With HSE06+D3, we obtain for YClBr₂ (space group C2/m) (+2.25% biaxial strain in the (001) plane, other dimensions held) (remark: without LO-TO splitting) a highest-frequency Γ mode without LO–TO splitting of 257 cm-1.